Simulation summary

| Formula | Symmetry | System | Theory | Remark | Result |
|---|---|---|---|---|---|
| UNiSb2 | P4/nmm | - | r2SCAN+SOC | not the ground state | magnetic moment per atom 0.47 μB per atom |
| LiFeC2O6 | R-3 | - | PBEsol | not the ground state; doubtful | direction-averaged hole mass mh (harmonic mean) 2.772 m0 |
| Fe8RuNi | P3m1 | - | PET-OMat-S (machine-learned potential) | - | elastic stiffness constant C44 105.8 GPa; Hill-averaged Poisson ratio 0.173; isotropic aggregate VP 5.746 km/s; transverse sound velocity vt of the polycrystalline aggregate 3.613 km/s; Debye temperature derived from elastic moduli 535.9 K |
| Au2ZnSiS3Te | Cm | - | PBEsol | - | V/N 22.0 Å³ per atom |
| Ti4RuCu3 | Pmm2 | - | PET-OMat-S (machine-learned potential) | - | formation energy from the elements -0.17 eV/atom |
| CrTiNbN3 | P3m1 | +1.5% biaxial strain in the (10-10) plane | PBEsol | - | magnetic moment per atom 0.39 μB per atom |
| cubic ScPb2TaO6 | Fm-3m | - | AM05 | - | electron effective mass 0.27 m0 |
| CaSn2Bi2 | R-3m | - | BEEF-vdW | - | DOS within ~0.2 eV of EF 0.089 states/eV per atom |
| B2 CdLa | - | - | r2SCAN | - | bulk elastic modulus 46 GPa |
| Rb2MnF4 | I4/mmm | - | SevenNet-0 (machine-learned potential) | - | elastic stiffness constant C44 14.63 GPa; Hill-averaged Poisson ratio 0.278; isotropic aggregate VP 3.882 km/s; transverse sound velocity vt of the polycrystalline aggregate 2.152 km/s; Debye temperature derived from elastic moduli 268.6 K |
| Fe7Ni | I4/mmm | - | HSE12s | - | DOS within ~0.2 eV of EF 0.314 states/eV per atom; spin polarisation in the vicinity of the Fermi level -36.01 %; maximum local spin moment 3.187 μB |
| RuCo3CuAl3 | P4mm | - | r2SCAN | - | magnetic moment per atom 0.54 μB per atom |
| ordered Ca3As1.5P0.5 | Cm | - | r2SCAN | - | direction-averaged hole mass mh (harmonic mean) 0.440 m0 |
| ordered Mg0.5Cd0.5S | P-4m2 | on the lattice of MgCdSe2 | r2SCAN | - | bulk elastic modulus 32 GPa |
| Hf3Al5 | Pmmm | - | SevenNet-l3i5 (machine-learned potential) | - | VRH shear modulus G 34.37 GPa; aggregate Young's modulus Y (VRH) 93.32 GPa; Hill-averaged Poisson ratio 0.357; isotropic aggregate VP 4.495 km/s; transverse sound velocity vt of the polycrystalline aggregate 2.117 km/s; Debye temperature derived from elastic moduli 270.0 K |
| RaVSeO6 | P312 | at 6 GPa | PBEsol | - | V/N 13.5 Å³ per atom |
| CoSeCl | C2/m | - | rVV10 | doubtful | direction-averaged hole mass mh (harmonic mean) 1.831 m0 |
| Ru9Al | P-6m2 | -1.5% biaxial strain in the (11-20) plane, other dimensions held | PBEsol | - | DOS within ~0.2 eV of EF 0.740 states/eV per atom; E_strain 15.48 meV/atom; half-trace of the in-plane stress tensor (compression negative) -12.56 GPa |
| IrBO3 | R-3c | - | RS-DDH | - | strong-absorption onset (α = 10 μm⁻¹) 3.353 eV; reflectivity at 589 nm 16.97 %; refractive index at 589 nm 2.401; extinction coefficient κ (λ = 589 nm) 0.000; refractive index at 193 nm 2.191; extinction coefficient κ (λ = 193 nm) 0.131 |
| PrNi5 | P6/mmm | - | PBEsol | - | spin polarisation in the vicinity of the Fermi level -3.98 %; maximum local spin moment 0.224 μB |
| YScTl2Se4 | P1 | - | PET-MAD-S 1.6 (machine-learned potential) | - | transverse sound velocity vt of the polycrystalline aggregate 2.038 km/s; Debye temperature derived from elastic moduli 222.2 K |
| Sc2FeVO6 | R3 | -0.8% biaxial strain in the (0001) plane | PET-OMat-S (machine-learned potential) | - | E_strain -6.174 meV/atom; half-trace of the in-plane stress tensor (compression negative) -2.601 GPa |
| Ca3Ni7SiGe | R-3m | R-3m order with 100% unlike pairs | r2SCAN+rVV10 | - | DOS within ~0.4 eV of EF 0.544 states/eV per atom; energy relative to the R3m ordering 0.063 meV/atom |
| Sr4AuAg3 | Pmm2 | - | PBEsol | doubtful: it relaxed to a cell whose proportions differ from the given one's by over 8% | computed E_gap 0.00 eV |